First-principles data

Q: What does DFT (PBEsol) give for ordered Mg0.5Cd0.5Cu2SiSe4 in Pm, monoclinic (+2% biaxial strain in the (001) plane, other dimensions held)?
A: The CBM effective mass is 0.08 m_0.

Q: What does SevenNet-0 (machine-learned potential) give for Cs3NbO8 in I-42m?
A: The V/N is 20.4 Å³/atom.

Task: estimate the PBEsol+U result for Sr2MoNbO6 in P4/mmm.
Answer: DOS near EF (about ±0.2 eV) 0.225 states/eV per atom

Q: What does DFT (PBEsol) give for Sn3Ge5 in P-43m?
A: The electronic density of states at the Fermi level N(EF) is 0.053 states/eV per atom.

Q: What does PBEsol+D3(BJ)-ATM give for low quartz (silicon dioxide) (+2% biaxial strain in the (0001) plane)?
A: The frequency of the lowest Γ-point optical mode (negative values denote imaginary frequencies) is 118.0 cm^-1, the mean high-frequency relative permittivity is 2.495, the directionally averaged long-wavelength refractive index is 1.580 and the refractive index difference ne − no is 0.004.
In experiments on unstrained SiO2 (quartz (amethyst), P3121), the size of the birefringence is 0.009 (single crystal). In experiments on unstrained SiO2 (quartz, P3121), the refractive index is 1.5442 (at 589 nm, 293 K). In experiments on unstrained SiO2 (α-quartz, P3121), the electronic permittivity is 2.4.

Task: estimate the DFT (PBE) result for the zirconium ruthenium nitride ZrRuN2 in P-3m1, trigonal.
Answer: V/N 11.2 Å³/atom

Task: estimate the PBEsol+D3 result for ordered In0.25Al0.75P0.5As0.5 in Pmm2, orthorhombic (+1.6% uniaxial strain along [100]).
Answer: CBM effective mass 0.32 m_0

Q: What does revPBE give for MnFe7B4 in Cmm2 (remark: doubtful: it includes the strain energy of another functional's geometry)?
A: The formation energy from the elements is -0.26 eV atom⁻¹.

Task: estimate the GFN1-xTB (tight binding) result for the tin silicide SnSi5 in P3m1, trigonal.
Answer: incompressibility 76 GPa

Task: estimate the revPBE result for the Zr-Sc compound Zr3Sc in Pm-3m, cubic (on the lattice of CeZr3).
Answer: mean magnitude of the group velocity on the Fermi surface 2.794 10⁵ m/s

Q: What does DFT (PBE) give for Nb3GeO8 in P4/mmm, tetragonal?
A: The frequency of the lowest Γ-point optical mode (negative values denote imaginary frequencies) is -171.7 cm^-1.

Q: What does DFT (PBE) give for the barium tin titanium oxide Ba2SnTiO6 in P4/mmm, tetragonal (+4.5% biaxial strain in the (001) plane) (remark: without LO-TO splitting)?
A: The highest Γ-point phonon frequency is 719 cm^-1.

Task: estimate the DFT (r2SCAN) result for Hf6FeTeS in P-6.
Answer: formation energy from the elements -0.53 eV atom⁻¹

Q: What does GFN1-xTB (tight binding) give for ordered Ga0.2Al0.8P0.8As0.2 in R3m, rhombohedral?
A: The V/N is 21.6 Å³/atom.

Q: What does optB86b-vdW give for AgO2 in Cmcm?
A: The DOS near EF (about ±0.2 eV) is 0.690 states/eV per atom.

Task: estimate the PET-OMat-S (machine-learned potential) result for Sb3Ga3P2As4 in Cm, monoclinic.
Answer: V/N 25.0 Å³/atom

Q: What does optB88-vdW give for the zirconium tantalum nitride Zr2Ta3N5 in R-3m, rhombohedral (remark: doubtful: it includes the strain energy of another functional's geometry)?
A: The formation energy from the elements is -1.54 eV atom⁻¹.

Q: What does WC give for copper in Fm-3m, cubic (remark: doubtful)?
A: The longitudinal sound velocity vl (polycrystalline) is 5.243 km/s, the shear sound speed (polycrystalline) is 2.538 km/s and the elastic Debye temperature θD is 378.4 K.
In the lab, Cu (Fm-3m) shows a longitudinal speed of sound of 4759 m/s (annealed), a transverse speed of sound of 2270 m/s (298 K, rolled) and a Debye temperature of 343 K (low-temperature value).

Q: What does DFT (PBEsol) give for the europium zirconium carbide EuZrC4 in C2/m, monoclinic?
A: The V/N is 12.8 Å³/atom.

Q: What does r2SCAN+D3(BJ) give for Bi5Sb3Se12 in Pm?
A: The CBM effective mass is 0.37 m_0.

Task: estimate the DFT (PBE) result for the yttrium scandium germanide YScGe in I4/mmm, tetragonal.
Answer: formation energy from the elements -0.75 eV atom⁻¹

Q: What does DFT (PBEsol) give for the titanium vanadium oxide TiV3O8 in Cm, monoclinic?
A: The magnetic moment per atom is 0.25 μ_B/atom.

Task: estimate the rVV10 result for the rhenium lithium chloride ReLi2Cl6 in R-3, rhombohedral (remark: not the ground state).
Answer: theoretical band gap Eg 0.92 eV

Task: estimate the optB88-vdW result for LiBaF3 in Pm-3m (+3% shear strain between [110] and [001]) (remark: without LO-TO splitting).
Answer: highest Γ-point phonon frequency 377 cm^-1

Task: estimate the DFT (PBEsol) result for a free-standing 2D crystal of MoSeTe (+0.75% biaxial strain in its plane) (remark: doubtful).
Answer: CBM depth below vacuum 4.85 eV

Task: estimate the DFT (PBEsol) result for chalcopyrite In0.5Ga0.5P (+1.5% biaxial strain in the (001) plane).
Answer: a-axis lattice constant 5.752 angstrom, unit-cell parameter c 11.07 angstrom, mass per unit volume 4.471 g/cc, ⟨dNN⟩ 2.418 angstrom, d_min(Ga–first shell) 2.374 angstrom and longest Ga–neighbour distance in the first coordination sphere 2.374 angstrom

Q: What does PET-OMAD-S+D3(BJ) (machine-learned potential) give for Hf2ZrTiS8 in P2/m?
A: The V/N is 19.4 Å³/atom.

Task: estimate the PBEsol0 result for AgCNS in P63mc.
Answer: theoretical minimum direct energy gap 3.690 eV

Task: estimate the PET-OMat-S (machine-learned potential) result for Mn3Co6Zn2Sb in P-3m1.
Answer: V/N 12.1 Å³/atom

Task: estimate the DFT (PBEsol) result for ordered Hf0.4Zr0.6O2 in R-3m, rhombohedral (+3% biaxial strain in the (0001) plane).
Answer: CBM effective mass 0.87 m_0

Task: estimate the DFT (PBE) result for In3AsSb2 in I-4m2, tetragonal (remark: without LO-TO splitting).
Answer: highest Γ-point phonon frequency 189 cm^-1

Task: estimate the RPBE result for Zr2CN in P4mm.
Answer: DOS near EF (about ±0.4 eV) 0.260 states/eV per atom